crystalline NiCl2 (R-3m), etch reaction NiCl2(s) + CH3SH(g) → NiCl(SCH3)(g) + HCl(g) / HSE06-D3(BJ)//r²SCAN+rVV10 (remark: only r2SCAN+rVV10 has a lab check's verdict) / ΔE_overall per atom removed: 2.96 eV
fluorinated wurtzite ZnO (10-10) surface with an F coverage of 11.9 nm⁻², reaction Zn* + 2 F* + pyridine(g) → Zn vacancy + ZnF2(py)(g) (py = pyridine) at a top Zn atom (originally bonded to 4 F and 1 O), 1.34 nm² supercell / rev-vdW-DF2//r²SCAN+rVV10 (remark: not checked against measurements; the surface is metastable, as it has a lower form) / ΔE_overall per atom removed: 1.18 eV
crystalline LaF3 (P-3c1), etch reaction LaF3(s) + 2 HCl(g) → LaFCl2(g) + 2 HF(g) / r²SCAN+rVV10 / ΔE_overall per atom removed: 4.62 eV
GaF3(01-12), fivefold site, reaction Ga* + 3 F* + Si(CH3)3(OCH3)(g) → Ga vacancy + GaF2(OCH3)(g) + SiF(CH3)3(g) at a top Ga atom (originally bonded to 5 F), 2.01 nm² supercell / HSE06-D3(BJ)//r²SCAN+rVV10 (remark: r2SCAN+rVV10 missed its lab check on which materials etch) / ΔE_overall per atom removed: 3.92 eV